DFT results

## baddeleyite-type HfO2, Ta-for-Hf substitution neighboring a N-for-O substitution
HSE06 results
remark: the host may rearrange around N_O–Ta_Hf(+5)
metastable (4+/5+) transition level above the valence band: 0.97 eV
metastable (4+/5+) transition level below the conduction band: 4.72 eV

## alpha-Al2O3 [R-3c], C on Al's site next to Hf on Al's site
HSE06 results
metastable (+/2+) double donor level above the valence band: 4.35 eV
metastable (+/2+) double donor level below the conduction band: 3.75 eV

## monoclinic ZrO2, Sc-for-Zr substitution neighboring a La-for-Zr substitution
r²SCAN results
metastable (2-/-) double acceptor level above the valence band: 0.64 eV